DFT results

r2SCAN, against HSE06's band edges gives interstitial Cu in 2H-SiC in P63mc a donor ionization energy ΔE$_D$ from the conduction band edge of 0.20 eV and a deepest defect level measured from the nearest band edge of 0.20 eV.
r2SCAN+rVV10, against HSE06's band edges predicts that substitutional lead on the selenium site (Pb$_{Se}$) in rhombohedral ordered Mg$_{0.8}$Zn$_{0.2}$Se in R3m has a donor ionization energy ΔE$_D$ from the conduction band edge of 1.30 eV, an acceptor energy level E$_A$ measured from the top of the valence band of 2.34 eV and a deepest defect level measured from the nearest band edge of 1.30 eV.